Within r²SCAN+rVV10, a surface N atom (bonded to 3 Si, and to Si of the adsorbate; level with the adsorbate-free surface's top heavy atom) beside intact adsorbed SiF4 on bare (0001) β-Si3N4 (adsorbed at a surface density of 0.67 × 10¹⁴ per cm²) (remark: the surface is metastable, as it has a lower form; partly dissociated, with a bond stretched by over 18%; at best metastable, as a reacted form is lower) is found to have a smallest bond length d(N–Si) of 1.78 Å, a length of the longest nitrogen–silicon bond of 1.92 Å and a N(surface)-Si(adsorbate) bond distance of 1.82 Å. Within r²SCAN ΔSCF, a Ga atom (with a share of the trapped electrons; neighbours O at 1.89, 1.95 and 1.95 Å; nearest metal Ga at 2.59 Å; 1.56 Å from the defect) at an O vacancy (charge 0; the missing O was bonded to 2 Ga and 1 Zn; nearest metals Ga at 1.5 Å, Ga at 1.6 Å, Zn at 2.2 Å, Zn at 3.6 Å and Zn at 3.6 Å) in amorphous In-Ga-Zn oxide (In:Ga:Zn = 1:4:1) (remark: not checked against measurements; a learned potential made the glass) is found to have a Ga 2p core-level shift (CLS) from the mean Ga binding energy in the pristine film of -0.05 eV. Within r²SCAN+rVV10, adsorbed ZrCl4 on clean InAs(110) (molecular adsorption, coverage 0.64 nm⁻²) is found to have a surface distortion energy of 0.41 eV, a deformation energy of the adsorbate of 1.63 eV, an interaction energy between the deformed adsorbate and the deformed surface of -3.35 eV, a non-local dispersion part of the adsorption energy of -0.44 eV, a change in zero-point energy upon adsorption of 0.01 eV and a highest harmonic wavenumber of the adsorbate of 395 cm⁻¹. Within r2SCAN, the O-Si pair (O_i–Si_Ga) in beta-gallium(III) oxide (space group C2/m, no. 12) (charge -1, at a 4-fold site of Ga, C1 symmetry, local vibrational mode: the highest of 3) (remark: its lab check passed, but had no case like this; the structure may be metastable in r2SCAN) is found to have a harmonic frequency of 936 cm⁻¹, a harmonic vibrational frequency with silicon-30 substituted for the defect's silicon-28 atom of 934 cm⁻¹, a harmonic vibrational frequency with ¹⁸O substituted for ¹⁶O at the defect O atom of 924 cm⁻¹ and a harmonic vibrational frequency with ¹⁸O substituted for ¹⁶O at an O site 1.71 Å from the defect Si atom of 911 cm⁻¹. Within r²SCAN with a full core hole, an O atom (of a hydroxyl; neighbours In at 2.18 Å (which has 5 O), In at 2.26 Å (5 O), In at 2.28 Å (5 O); H at 0.999 Å; 1.0 Å from the defect) at interstitial H (charge +1; as a hydroxyl; nearest metals In at 2.5 Å, In at 2.5 Å, Zn at 2.6 Å, In at 2.7 Å and In at 2.7 Å) in amorphous InGaZnO4 with a low mass density of 4.75 g cm⁻³ (broadening width 1 eV, energies corrected to reproduce the experimental peak in ZnO) (remark: such values missed their lab check; a learned potential made the glass) is found to have an oxygen K-edge photoabsorption onset (defined by σ reaching 0.25 Mb) of 533.31 eV, an O K-edge XAS centroid (528–548 eV) of 539.33 eV, an energy of the 1st of 2 peaks in the oxygen K-edge X-ray absorption spectrum of 534.6 eV and an O K-edge absorption peak energy (2nd of 2 peaks) of 538.6 eV. Within r2SCAN, Be on Ti's site at the I2 stacking fault on (0001) in Ti (space group P63/mmc) (remark: this method probably overstates the magnetism) is found to have a μ(Be) at the nearest site to the fault plane of 0.00 μB. The vacancy-C pair (VO–CO) in α-aluminum oxide (space group R-3c, no. 167) (total spin moment of 1 μB in the +3 charge state and 0 μB in the +2 charge state) was studied in HSE06 (remark: it has rearranged away from the named sites; one charge is never the lowest (negative U)), where its E(+2/+3) - E_VBM equals 2.16 eV and its E_CBM - E(+2/+3) equals 5.95 eV. The reaction ZnEt* → Zn* + Et* (further dissociation; following ZnEt2 → ZnEt* + Et*; the grafted Zn is bonded to one Ge of the surface) on bare Ge(100), with buckled dimers (p(2×2)) (1.28 nm² cell) was studied in RPBE//r²SCAN+rVV10 (remark: not checked against measurements), where its reaction barrier equals 0.83 eV and its barrier for the reverse reaction equals 0.97 eV. Pb on Ti's site in tetragonal BaTiO3 (space group P4mm) (in the growth that favours it most, with chemical potentials relative to the elements of -1.39 eV for Pb and -8.87 eV for Ti) was studied in r²SCAN with HSE06 band edges (remark: the perfect host is probably unstable at 0 K; not checked against measurements), where its E_f(q = 0, EF = E_VBM) equals 0.32 eV, its E_f(q = -1, EF = E_VBM) equals 3.19 eV, its E_f(q = -2, EF = E_VBM) equals 5.62 eV and its formation energy with the Fermi level at midgap equals 0.32 eV. Within r²SCAN+rVV10, zinc blende ZnO co-doped with 8.33% Na and 8.33% Ga on the cation sites (cell and ions relaxed to zero stress, single Zn40Na4Ga4O48 SQS cell) is found to have a unit-cell volume per cation site of 23.78 Å3. A Rh-for-Mg substitution (RhMg) in B1 magnesium oxide (total spin moment of 1 μB in the 0 charge state and 2 μB in the -1 charge state) was studied in HSE06 (remark: such energies were too low in their lab check), where its vertical PL energy, conduction band electron captured by the defect at q = 0 equals 0.46 eV, its Franck-Condon photoionization energy for electron release from charge -1 equals 3.62 eV, its vertical emission energy for radiative hole capture at charge state -1 equals 2.92 eV and its optical ionization energy (vertical) for hole detrapping from charge 0 equals 6.08 eV. the gas-phase ion-pair formation e⁻ + ScCl3(PMe3) → ScCl2(PMe3)⁺ + Cl⁻ + e⁻ was studied in r²SCAN-D4//ωB97X-D3(BJ) (remark: not checked against measurements), where its thermodynamic energy threshold E_thr at 0 K equals 7.56 eV. The H-vacancy pair (H_i–V_As) in zincblende gallium arsenide (charge 0, Cs symmetry, local vibrational mode: the 3rd highest of 3, a bend or wag of H across its bond to Ga) was studied in HSE06 at r²SCAN's lattice (remark: the cell may be too small), where its harmonic mode frequency ω (64-site supercell, Brillouin zone sampled at one point) equals 512 cm⁻¹. An O atom (neighbours Ga at 1.82 Å (which has 4 O), Zn at 1.95 Å (4 O), Zn at 2.01 Å (4 O)) in amorphous gallium zinc oxide with an atomic Ga:Zn ratio of 5:1 (no defects, quench #1, broadening = 1 eV, energy calibrated to expt. ZnO peak) was studied in r²SCAN with a full core hole (remark: such values missed their lab check; a learned potential made the glass), where its oxygen K-edge photoabsorption onset (defined by σ reaching 0.25 Mb) equals 531.79 eV, its O K-edge XAS centroid (528–548 eV) equals 538.71 eV, its energy of the 1st of 3 peaks in the oxygen K-edge X-ray absorption spectrum equals 533.2 eV, its O K-edge absorption peak energy (2nd of 3 peaks) equals 539.4 eV and its photon energy at the 3rd of 3 O K-edge absorption maxima equals 545.7 eV. An O atom (bonded to 3 In and 1 Zn; 2.49 Å from the defect) at interstitial H (charge -1; as a hydroxyl; nearest metals In at 2.5 Å, In at 2.7 Å, In at 2.8 Å, In at 2.8 Å and In at 3.1 Å) in amorphous indium zinc oxide with an atomic In:Zn ratio of 1:1 was studied in r2SCAN (remark: not checked against measurements; a learned potential made the glass; it may ionize in a larger cell; metals trap two of the electrons, and in HSE06 such forms are almost never as stable as charge +1; without the cell's charged background, about 0.2 eV higher per unit of positive charge; with the core hole its sign may differ), where its initial-state oxygen 1s core-electron binding energy minus its mean value in the film without defects equals -0.35 eV and its defect-induced initial-state shift in the O 1s binding energy of the same atom equals -0.11 eV. the reaction cyclo[C(CHCH3)CHCHCHCH]* → cyclo[C(CHCH2)CHCHCHCH]* + H* on Rh(100) was studied in optB88-vdW//rev-vdW-DF2 (remark: the same calculation in rev-vdW-DF2 missed its lab check), where its activation energy from the adsorbed reactant equals 0.49 eV and its TS energy vs. gas-phase reactant equals -3.40 eV. Within r²SCAN ΔSCF on HSE06 geometries, an O atom (bonded to 2 Si at 1.65 to 1.66 Å with an angle of 160°; 2.8 Å from the defect's centre; 2.4 Å into the amorphous SiO2 from the Si0.5Ge0.5/SiO2 interface at the channel's upper face) at a Si dangling bond (backed by one Ge, one O and one Si) with added OH (charge 0; 0.2 Å into the amorphous SiO2 from the Si0.5Ge0.5/SiO2 interface at the channel's upper face) in a stack of HfO2/SiO2/Si0.5Ge0.5(001) (channel strained to Si) (remark: atoms' shifts narrowly missed their lab check; one small model of the interface; the alloy is an ordered stand-in) is found to have an EB(O 1s) − mean EB(O 1s, interior of defect-free a-SiO2 on the upper channel face) of 0.28 eV. Within r²SCAN on r²SCAN+rVV10 geometries, the reaction Ca-O + H2 → Ca-H + H-O of one molecule with one Ca-O bond in a-CaMgSi2O6 (typical site, 2.47 Å Ca–O bond between the attacked Ca (bonded to 5 O) and the leaving O (bonded to 1 Si, 2 Mg and 1 Ca, at 92°, 97° and 117° to the bond)) (remark: barely checked against measurements; a learned potential made the glass; other bonds change too; probably about 0.2 eV too low, to judge by coupled cluster on molecules; the search is unsure in glasses with a metal; includes a lasting rearrangement of the glass) is found to have a TS energy (relative to the isolated molecule and bare glass) of 2.86 eV. An ordered monolayer of the carboxylic acid C13H23F3O2 (R-COOH → RCOO* + H*, R = 12,12,12-trifluorododecyl, H* on a surface anion) on bare GaN(10-10) (2.43 molecules per nm², 2 per cell) was studied in r²SCAN+rVV10 on rev-vdW-DF2 geometries (remark: not checked against measurements), where its ΔE_rxn per molecule (vs uncoated surface + gas, negative if favourable) equals -4.64 eV. A C atom (in a molecule with no bond to the surface; bonded to 3 H and N; one of 2 alike) of intact adsorbed HNMe2 on Si(100)-(2×1) with one OH and one H coadsorbed on each dimer in a non-alternating arrangement along the row (adsorbed at a surface density of 0.85 × 10¹⁴ per cm²) was studied in PBEsol ΔSCF on r²SCAN+rVV10 geometries (remark: not checked against measurements; the surface is metastable, as it has a lower form), where its ΔBE(C 1s) relative to C bonded to 3 H and N in HNMe2(g) equals -1.03 eV. A surface Zr atom (bonded to 7 O and H; 1.7 Å below the adsorbate-free surface's top heavy atom) beside intact adsorbed trisilylamine on hydroxylated monoclinic ZrO2 (-111) facet with 4.5 μ-OH groups per nm² (adsorbed at a surface density of 0.75 × 10¹⁴ per cm²) was studied in PBEsol ΔSCF on r²SCAN+rVV10 geometries (remark: its lab check passed, but had no case like this; less sure for a transition metal in a compound), where its Zr 3d5/2 core-level shift with respect to the substrate line equals 0.08 eV. Within ωB97M-V//ωB97X-D3(BJ), the gas-phase dissociation MnCp(CO)2(N2) → MnCp(CO)2 + N2 (remark: not checked against measurements; the double hybrid and the other functionals disagree; a ground state's spin is unsure) is found to have a bond dissociation energy at 0 K of 0.78 eV. The reaction O-GeMe3* + O3 → O-GeMe2(OOOMe)* (oxidant's insertion; following O-H* + GeMe4 → O-GeMe3* + CH4; the grafted Ge is bonded to one O of the surface) on SiO2(101) surface (α-cristobalite) bearing 4.9 OH/nm² as single silanols (in-plane supercell area 1.63 nm²) was studied in HSE06-D3(BJ)//r²SCAN+rVV10 (remark: not checked against measurements), where its adsorption energy before reaction, E(adsorbed) − E(separated) equals -0.19 eV, its energy of reaction, from isolated reactants to product equals -2.42 eV and its reaction energy at the most stable site found, from separated reactants to product equals -2.79 eV. Within r²SCAN-D4//ωB97X-D3(BJ), the gas-phase dissociative electron attachment e⁻ + BMe3(SMe2) → BMe2(SMe2) + CH3⁻ (remark: not checked against measurements) is found to have a thermodynamic energy threshold E_thr at 0 K of 3.48 eV. A Zn atom (bonded to 5 O; to 4 O without the defect; 3.74 Å from the defect) at interstitial H (charge -1; as H on metal; nearest metals Zn at 1.6 Å, Zn at 1.7 Å, Zn at 2.0 Å, Zn at 2.7 Å and Zn at 3.4 Å) in amorphous gallium zinc oxide with an atomic Ga:Zn ratio of 1:2 was studied in HSE06 on r²SCAN geometries (remark: such values missed their lab check; a learned potential made the glass; usually not the lowest form at this charge), where its ⁶⁷Zn NQCC (C_Q) equals 10.7 MHz. Within r²SCAN+rVV10, the reaction Ge-O + CH3OH → Ge-OCH3 + H-O of one molecule with one Ge-O bond in a-GeO2 (for one representative 1.76 Å Ge–O bond, attacked Ge coordinated by 4 O, leaving O by 2 Ge, Ge–O–Ge angle 116°) (remark: a learned potential made the glass; the highest of 2 saddles; a higher saddle may lie on the way) is found to have a ZPE(TS) − ZPE(free gas) − ZPE(empty glass) of -0.02 eV. Within harmonic transition-state theory on optB88-vdW//rev-vdW-DF2, the reaction SiH3N(CH3)2* → SiH2N(CH3)2* + H* on Si-terminated MnP-type RhSi(011) (axes b < a < c) precovered with 3.8 CH2CHCH2 per nm² (1.58 nm² cell) (remark: the same calculation in rev-vdW-DF2 missed its lab check on clean surfaces' barriers; the layer has a lower arrangement that the search missed; the layer rearranges into a higher form than its reference, and a lower one may exist; any barrier to entering the layer is left out; may be too fast, as any rise to the separated fragments isn't counted) is found to have a log10 of the unblocked reaction probability per gas-surface encounter at 300 °C (no blocking by the layer) of -0.2. Within HISS, interstitial H near the interface of nitrided SiO2 on Si(110) (within amorphous SiO2, 0.5 Å off interface 1, attached to 1 N in charge state q = +1, to 1 Si in charge state q = -1) (remark: one site in one model; one charge is only metastable; the H stays a proton, with its electrons on the stack's own atoms; the same calculation in HSE06 missed its lab check) is found to have a (+1/0) charge transition level above the Si VBM of 1.82 eV. Within rev-vdW-DF2, Al/Ru-terminated RuAl(110) with one Al atom 2.1 Å below the surface replaced by H (side-of-vacancy site for H, vacancy formation energy included) (remark: this method missed its lab check on pure metals; metastable, as a structure with a displaced host atom lies over 1 eV lower) is found to have a defect formation energy of substitutional H at Al site, referenced to gaseous ½ H2 and elemental solid Al of 3.57 eV and a segregation energy relative to the equivalent site 4.2 Å below the surface (negative if this site is favored) of -0.35 eV. Within BEEF-vdW on rescaled rev-vdW-DF2 geometries, subsurface interstitial O under the Al-terminated NiAl(100) surface (1.5 O atoms/nm², most stable site 2.15 to 4.3 Å deep) (remark: the same calculation in rev-vdW-DF2 missed its lab check on pure metals; the clean slab may be magnetic) is found to have an absorption energy (μ_O = E(H2O) − E(H2), gas-phase references, exothermic negative) of 1.42 eV. Within r²SCAN+rVV10//rev-vdW-DF2, a CH2CCHC(CH2)OH surface species on NiSi(010) with Ni and Si in the outermost layer (axis lengths b < a < c) (remark: the same calculation in rev-vdW-DF2 missed its lab check on binding energies) is found to have a harmonic Gibbs free energy of adsorption at 10 Pa and 200 °C of -2.43 eV, a harmonic Gibbs free energy of adsorption at 10 Pa and 300 °C of -2.12 eV and a harmonic Gibbs free energy of adsorption at 10 Pa and 400 °C of -1.80 eV. Within r²SCAN ΔSCF on r²SCAN+rVV10 geometries, a Si atom (bonded to N and 3 C) of intact adsorbed SiMe3(NMe2) on adsorbate-free Cu(100) (adsorbed at a surface density of 0.99 × 10¹⁴ per cm²) (remark: not checked against measurements) is found to have an initial-state part of the Si 2p3/2 shift (relative to Si bonded to N and 3 C in gaseous SiMe3(NMe2), after adding the adsorbate-free surface's work function) of 1.62 eV.